Crystal, System, Method, Remark, Result
Ga-site Sn in free-standing GaSe single layer, -, rev-vdW-DF2, not checked against measurements, formation energy when neutral (from α-Sn and solid Ga) 1.52 eV
reactant complex of the gas-phase reaction HfCpCl3 + C6H5OH → Hf(OC6H5)Cl3 + CpH, "singlet; second reactant: a molecular model of a phenolic hydroxyl; surface modeled: an oxidised carbon mask, or a resist", ωB97X-D3(BJ), -, Hf–C distance (bond broken in the reaction) 2.47 angstrom; Mayer bond index of the Hf-C bond that the reaction cleaves 1.89; H–O distance (bond broken in the reaction) 0.97 angstrom; Mayer bond index of the H-O bond that the reaction cleaves 0.90; d(Hf–O) for the bond formed by the reaction 2.40 angstrom; Mayer bond order of the Hf–O bond formed in the reaction 0.29
clean α-Al₂O₃(0001), "C atom (in C5H5; bonded to H and 2 C; one of 4 alike) of reacted ZrCp(NMe2)3 (split into C6H18N3Zr (on Al and O) and C5H5 (on Al)), coverage 0.73 per nm²", r²SCAN ΔSCF on r²SCAN+rVV10 geometries, "its lab check passed, but had no case like this; other products may be lower", "C 1s BE (vs. E_vac of the adsorbate-free surface, one-point calibration to experiment) 288.11 eV"
hydroxylated (101) face of α-cristobalite (SiO₂) bearing 4.9 Q³ silanols per nm², "etch step (*O)3SiCl + HF(g) → (*O)3SiF + HCl(g) (HF replacing Cl), 1.63 nm² cell", r²SCAN+rVV10, -, "highest occupied level of the slab relative to the vacuum level before reaction -8.23 eV; vacuum-aligned LUMO level of the starting slab -1.58 eV; μ_⊥(TS) − μ_⊥(initial surface) per cell, positive toward the vacuum 0.19 e Å"
PH₂ + H channel of gas-phase PH₃ dissociation, -, r²SCAN-D4//ωB97X-D3(BJ), not checked against measurements, dissociation energy at 0 K 3.35 eV
elementary step CHNH* + * → HCN* + H* on Al₃Ta(110) with Al termination, -, harmonic transition-state theory on RPBE//rev-vdW-DF2, -, "log10(k_f/s⁻¹) at 200 °C -4.8; log10(k_f/s⁻¹) at 300 °C -1.8; log10(k_f/s⁻¹) at 400 °C 0.4; log₁₀(k_−1/s⁻¹), reverse step, per site with θ = 1 for each reacting adsorbate, T = 300 °C 4.3"
clean Si(100)-p(2×2) surface with asymmetric dimers, "P atom (bonded to 3 Cl, and to Si of the surface) of intact adsorbed PCl3, coverage 0.85 per nm²", r²SCAN on r²SCAN+rVV10 geometries, "at best metastable, as a reacted form is lower", P Bader charge (ground state) 1.41 e
"wurtzite Al₀.₉₁₇La₀.₀₈₃N, 180° domain wall, (112̄0) wall plane", "the armchair inversion boundary, one random arrangement of 240 sites", r²SCAN+rVV10, -, lattice parameter a of a single domain 3.172 angstrom; c-axis length of the single-domain crystal 5.089 angstrom
"hydroxylated monoclinic HfO₂(1̄11) surface (2.3 terminal OH/nm², 2.3 bridging OH/nm²)", "In atom (bonded to 3 C, and to O of the surface) of intact adsorbed InMe3, coverage 0.76 per nm²", HSE06 ΔSCF on r²SCAN+rVV10 geometries, not checked against measurements, In 3d5/2 binding energy shift relative to In bonded to 3 C in gas-phase trimethylindium -1.06 eV
charge-compensated Zn-doped tetragonal HfO₂ (P42/nmc) with Zn on 9.38% of cation sites and vacancies on 4.69% of O sites, "stress-free, one quasi-random Hf29Zn3O61 cell", r2SCAN, "the same calculation in r2SCAN+rVV10 missed its lab check; the tetragonal cell is distorted, and is tetragonal only on average", average clamped static dielectric constant 24.6; smallest eigenvalue of the static ε_r tensor at zero strain change 21.7; intermediate principal component of the static permittivity tensor (clamped) 25.0; largest principal static dielectric constant at fixed strain 27.1
Sn in place of one Rh atom 2.3 Å below the Al/Rh-terminated RhAl(110) surface, -, BEEF-vdW on rescaled rev-vdW-DF2 geometries, "the same calculation in rev-vdW-DF2 missed its lab check on pure metals; metastable, as a structure with a displaced host atom lies over 1 eV lower", "energy change on replacing one rhodium atom with tin (source: solid α-tin, sink: solid rhodium) 3.50 eV; seg. energy (ref. like site at depth 4.3 Å, negative favors this site) -0.99 eV"
MeNCH2 adsorbed on bare Cu(111), "coverage 1.14 per nm², intact", r²SCAN+rVV10, -, shortest adsorbate–surface N–Cu distance 2.04 angstrom; maximum adsorption-induced C–N bond length change 0.012 angstrom; maximum adsorption-induced C–H bond length change -0.008 angstrom
"(Mg, W) co-doped monoclinic Hf₀.₅Zr₀.₅O₂ (P21/c) with 3.12% Mg and 3.12% W on the cation sites", "stress-free, one quasi-random Hf15Zr15MgWO64 cell", PBEsol, not checked against measurements, smallest pseudocubic lattice constant 5.105 angstrom; intermediate pseudocubic lattice parameter 5.182 angstrom; longest pseudocubic lattice parameter 5.275 angstrom
LaGaO₃ (perovskite), "stress-free, space group Pnma, pseudocubic axes a ≤ b ≤ c", r²SCAN+rVV10, "not checked against measurements; from finite fields, so perhaps 2-3% low", ε_∞ along a 4.56; ε_∞ along b 4.64; ε^∞_cc 4.64
F_1 on Ag(111), -, transition-state theory on r²SCAN+rVV10, "this method missed its lab check on barriers; only a scale, as the barrier is under 3 kT", single-path hopping rate in the most favorable direction at 250 °C 1.9e+11 s⁻¹; single-path hopping rate in the most favorable direction at 400 °C 3.7e+11 s⁻¹
Si impurity replacing Hf at the 180° DW on (010) in the polar o-phase (Pca2_1) of Hf₀.₅Zr₀.₅O₂, "with the tetragonal pattern kept and the polar layers in register, cations ordered in planes that alternate along c, at +1% biaxial strain across the polar axis, charge 0, defect at (0, 0, 0) of the non-polar parent's cell, one defect per 53 Å² of wall, wall moving with oxygen staying in its cation tetrahedron", r²SCAN+rVV10, not checked against measurements, intrinsic domain-wall motion barrier (no defect) for the same wall area 0.187 eV